DFT results

With DFT (r2SCAN), we obtain for the recoil ejection of SiF from the surface of H-terminated Si(111) (initially one H per surface Si) with 2.6 H atoms per nm² replaced by F (SiF group with 3 Si–Si bonds to the solid and its Si at 1.62 Å below the outermost atom, launched as a whole along the outward normal, 1.15 nm² surface cell, T = 0 K) (remark: Bader's method divides the host's own bonds unreliably) a q(Si) of the kicked atom (Bader partitioning, before recoil) of 0.68 e and an average QTAIM charge of the Si atoms directly bonded to it before the impulse of -0.04 e.